orthorhombic SnBeCs<sub>2</sub>Se<sub>4</sub> (No. 70); r²SCAN+rVV10; minimum Be–Se interatomic distance 2.31 Å; minimum Sn–Se interatomic distance 2.51 Å; minimum Cs–Se interatomic distance 3.67 Å